Computed values

Sn3GeO8 in Immm, no. 71, Ag in an interstitial position by a hydrogen-like model (on r2SCAN's band mass) (remark: a hydrogen-like estimate) => E_C − E_D 0.02 eV